Calculated properties

Lu5IrBi2 [I4/mcm]; DFT (r2SCAN); calculated band gap: 0.00 eV
triclinic CaTaO2N (calcium tantalum oxynitride) [No. 1]; hybrid DFT (HSE06); calculated band gap: 4.69 eV; vs expt.: CaTaO2N (perovskite, Pnma): optical gap 2.4 eV (powder, 298 K, diffuse reflectance onset)
Ge2H6BrCl [Cm]; hybrid DFT (HSE06); calculated band gap: 5.60 eV
BaMg2Sb2 [I4/mmm]; DD-r2SCANH with spin-orbit coupling; calculated band gap: 1.01 eV
monoclinic Bi2HgO2S2 [No. 12]; hybrid DFT (HSE06); calculated band gap: 2.52 eV
tetragonal Rb6Mg7Pb5 [No. 107]; DFT (r2SCAN); calculated band gap: 0.00 eV
tetragonal Th2V4O13 [No. 139]; DFT (r2SCAN); calculated band gap: 0.00 eV
monoclinic Rb2AgAuI6 [No. 12]; r2SCAN+rVV10; calculated band gap: 0.69 eV